DFT results

DFT-PBE run on Cr6Co6B [No. 227] finished: magnetic moment = 0.00 Bohr magnetons per atom
DFT-PBEsol run on Li2Fe3TeO8 [No. 186] finished: magnetic moment = 0.89 Bohr magnetons per atom